Simulation summary

We ran optB88-vdW on neutral mercury on the zinc site in HgZnTe2 in P63mc, No. 186 (32-atom simulation cell, with respect to the elemental phases) (remark: doubtful: it includes the strain energy of another functional's geometry) and found that its formation energy is 0.99 eV.

We ran GGA-PBE on the neutral aluminum vacancy (next to 6 Al, 1 Cd and 3 Cu) in Cu3CdAl8 in Cmmm, No. 65 (24-atom simulation cell, with respect to the elemental phases) (remark: doubtful: it includes the strain energy of another functional's geometry) and found that its formation energy is 0.52 eV.

We ran GGA-PBEsol on a neutral Nb vacancy in NbMoN2 in P-6m2 (48-atom cell, from the pure elements) and found that its formation energy is 0.69 eV.

We ran GGA-PBE on the neutral hafnium vacancy in CuHf2Sb3 in P-4m2, No. 115 (24-atom simulation cell, with respect to the elemental phases) and found that its formation energy is 2.33 eV.